Calculated properties

LiMnIrH6 [F-43m] (transition: Néel) was studied in r²SCAN fit to orders, where its Curie-Weiss temperature by the fit to orders equals -195 K.